Task: estimate the LDA result for MoAl [Cmmm, #65].
Answer: density of states within about 0.2 eV of the Fermi energy 0.575 states/eV per atom and mean Fermi velocity ⟨v_F⟩ 6.064 10⁵ m/s

Task: estimate the LDA result for TiMo [Cmmm, #65] (under uniaxial strain of +1% in the [010] direction).
Answer: density of states within about 0.2 eV of the Fermi energy 1.066 states/eV per atom, mean Fermi velocity ⟨v_F⟩ 4.909 10⁵ m/s, energy difference ΔE with respect to the unstrained lattice 0.135 meV atom⁻¹ and uniaxial stress (tension positive) 1.604 GPa

Q: What does PBEsol give for ZrW3TiC5 [R3m, #160] (+2.4% biaxial strain parallel to (0001))?
A: The density of states within about 0.2 eV of the Fermi energy is 0.400 states/eV per atom and the mean in-plane stress σ_∥ (positive = tensile) is 12.02 GPa.

Task: estimate the PBE result for Ta2Co [I4/mcm, #140] (+1% biaxial strain parallel to (001)).
Answer: density of states within about 0.2 eV of the Fermi energy 0.887 states/eV per atom, energy difference ΔE with respect to the unstrained lattice 3.870 meV atom⁻¹ and mean in-plane stress σ_∥ (positive = tensile) 3.925 GPa

Task: estimate the PBE result for NbC [P-6m2, #187].
Answer: density of states within about 0.2 eV of the Fermi energy 0.796 states/eV per atom

Q: What does LDA give for Cu2MnSn [Cmcm, #63] ((100) plane strained biaxially by -2.25%, remaining dimensions unchanged)?
A: The density of states within about 0.2 eV of the Fermi energy is 0.477 states/eV per atom, the spin polarisation in the vicinity of the Fermi level is -25.39 % and the highest spin magnetic moment among all atomic sites is 3.719 μB.
In experiments on unstrained Cu2MnSn (Heusler, Fm-3m), the ordered moment is 4.1 μB (for Mn).

Task: estimate the PBE result for C54 TiSi2 [Fddd] (at 16 GPa).
Answer: density of states within about 0.2 eV of the Fermi energy 0.340 states/eV per atom

Task: estimate the r2SCAN+SOC result for zincblende Sn0.5Ge0.5 (remark: doubtful).
Answer: density of states within about 0.2 eV of the Fermi energy 0.014 states/eV per atom